Calculated properties

Ti$_{3}$Zr$_{3}$Ge$_{2}$As in P$\bar{6}$2m (ε$_{biax}$ = +2% in the (0001) plane) was studied in PBEsol (remark: doubtful), where its strain energy equals 9.964 meV atom⁻¹.
Within rVV10, NaSnBr3 (sodium tin bromide) in No. 36 ((010) plane strained biaxially by +1.5%) is found to have a strain energy of 1.094 meV atom⁻¹ and a mean biaxial stress (tension positive) of 0.355 GPa.
Within r2SCAN, CsMgAgS$_{2}$ (cesium magnesium silver sulfide) in Cmme (ε$_{biax}$ = -3% in the (010) plane) is found to have a strain energy of 8.478 meV atom⁻¹ and a mean biaxial stress (tension positive) of -1.712 GPa.
Ca3Cu2Zn2P4 in P-3m1 (-3% uniaxial strain along [0001]) was studied in r2SCAN, where its strain energy equals 5.780 meV atom⁻¹ and its uniaxial stress (tension positive) equals -3.328 GPa.
Within PBEsol, Ga$_{3}$CuAs$_{2}$Te$_{2}$ in P$\bar{4}$m2 (ε$_{biax}$ = +0.5% in the (110) plane) is found to have a strain energy of 0.305 meV atom⁻¹ and a mean biaxial stress (tension positive) of 0.415 GPa.
Zn$_{3}$Mg$_{3}$S$_{2}$Te$_{3}$Se in Cm (ε_[010] = -1%, uniaxial) was studied in r2SCAN, where its strain energy equals 0.509 meV atom⁻¹ and its uniaxial stress (tension positive) equals -0.624 GPa.
Tl$_{2}$HSeBr in P2$_{1}$/m (ε$_{biax}$ = +2.4% in the (001) plane) was studied in r2SCAN, where its strain energy equals 1.759 meV atom⁻¹ and its mean biaxial stress (tension positive) equals 0.395 GPa.
Within PET-MAD-S 1.6 (machine-learned potential), BN in F-43m (+2.4% biaxial strain in the (110) plane) is found to have a strain energy of 19.93 meV atom⁻¹ and a mean biaxial stress (tension positive) of 21.55 GPa.
Within PET-OMAD-S+D3(BJ) (machine-learned potential), Cd$_{3}$STe$_{2}$ in Imm2 (ε$_{biax}$ = -2% in the (001) plane) is found to have a strain energy of 3.161 meV atom⁻¹ and a mean biaxial stress (tension positive) of -0.847 GPa.
Within PET-OMat-S (machine-learned potential), TiBiS$_{2}$ (titanium bismuth sulfide) in P$\bar{6}$m2 (+1.8% [11$\bar{2}$0]/[0001] shear strain) is found to have a strain energy of 0.265 meV atom⁻¹ and a shear stress τ of 0.229 GPa.
Within SOGGA, Mg$_{2}$ZnCdSe$_{4}$ (magnesium zinc cadmium selenide) in Cm (ε$_{biax}$ = +1% in the (010) plane) is found to have a strain energy of 1.230 meV atom⁻¹ and a mean biaxial stress (tension positive) of 0.844 GPa.
Within HSE06, Ta$_{3}$Pd$_{2}$ intermetallic in I4/mmm (ε$_{biax}$ = -2% in the (001) plane) (remark: doubtful) is found to have a strain energy of 12.41 meV atom⁻¹.